Calculated properties

| Compound | System | Method | Remark | Result |
|---|---|---|---|---|
| amorphous Si₃N₄ surface with 4.3 NH₂ nm⁻² and 4.3 NH nm⁻² | reaction [C2F3O2]* + HfCp(NMe2)3 → NMe2* + [C2F3O2]Hf(C5H5)(NMe2)2 (HfCp(NMe2)3 = (cyclopentadienyl)tris(dimethylamido)hafnium) at a full inhibitor layer of CF3COOH (bound by CF3COOH + NH2* → C2O2F3* + NH3; 3.4 per nm²), less one molecule per cell,, 1.16 nm² supercell, gas pressure 10 Pa | transition-state theory on rev-vdW-DF2//r2SCAN+rVV10 | not checked against measurements; a higher saddle may lie on the way; an unconfirmed saddle; its edge-sharing tetrahedra may be unusually reactive; one patch of a glass that a learned potential made; the slab has a lower form; with estimated vibrations | log10(r_net / s⁻¹) per site at 150 °C, competing reactions neglected -37.7; log10(r_net / s⁻¹) per site at 250 °C, competing reactions neglected -31.8; log10(r_net / s⁻¹) per site at 350 °C, competing reactions neglected -27.7 |
| clean Mo(110) surface | reaction Ru(chd)(CO)3 → Ru(CO)3* + chd* (Ru(chd)(CO)3 = tricarbonyl(1,3-cyclohexadiene)ruthenium), 1.12 nm² supercell, gas pressure 10 Pa | transition-state theory on optB88-vdW//r2SCAN+rVV10 | r2SCAN+rVV10 missed its lab check on sticking probabilities; crowded by its periodic images; from a constrained structure, not a true saddle; with estimated vibrations | log10(r_net / s⁻¹) per site at 150 °C, competing reactions neglected 1.8; log10(r_net / s⁻¹) per site at 250 °C, competing reactions neglected 3.7; log10(r_net / s⁻¹) per site at 350 °C, competing reactions neglected 3.6; log10(r_net / s⁻¹) per site at 450 °C, competing reactions neglected 3.2 |
| bare Cu(111) | reaction Hf(NMe2)4 → Hf(NMe2)3* + NMe2* (Hf(NMe2)4 = tetrakis(dimethylamido)hafnium) at a full inhibitor layer of methanesulfonic acid (bound by MeSO3H → CH3SO3* + ½ H2; 5.4 per nm²), 1.48 nm² cell, gas at 10 Pa | transition-state theory on rev-vdW-DF2//r2SCAN+rVV10 | not checked against measurements; a by-product's leaving isn't counted; a lower path may exist; other bonds change too; the inhibitors move aside, over an unknown barrier; the product can fall back, so it assumes a further step that takes 1 s; the reference layer relaxed to a lower form; with estimated vibrations | log10(r_net / s⁻¹) per site at 150 °C, competing reactions neglected -24.7; log10(r_net / s⁻¹) per site at 250 °C, competing reactions neglected -23.4; log10(r_net / s⁻¹) per site at 350 °C, competing reactions neglected -22.6 |
| amorphous SiO₂ film surface with an areal OH density of 4.1/nm² | reaction OH* + OctPO3H2 → C8H18O3P* + H2O (OctPO3H2 = octylphosphonic acid), 2.90 nm² supercell, gas pressure 10 Pa | transition-state theory on optB88-vdW//r2SCAN+rVV10 | r2SCAN+rVV10 missed its lab check on sticking probabilities; one patch of a glass that a learned potential made; the slab has a lower form; with estimated vibrations | log10(r_net / s⁻¹) per site at 150 °C, competing reactions neglected -0.8; log10(r_net / s⁻¹) per site at 250 °C, competing reactions neglected 1.6; log10(r_net / s⁻¹) per site at 350 °C, competing reactions neglected 1.9; log10(r_net / s⁻¹) per site at 450 °C, competing reactions neglected 0.9 |